We ran r²SCAN on HgGeF₆ (R-3) and found that its nearest-neighbour Ge–F distance is 1.80 Å and its nearest-neighbour Hg–F distance is 2.31 Å.
When PuOs4P12 (Im-3) is calculated with r²SCAN, the nearest-neighbour spacing d(P–P) is 2.31 Å, the nearest-neighbour Os–P distance is 2.36 Å and the nearest-neighbour Pu–P distance is 3.10 Å.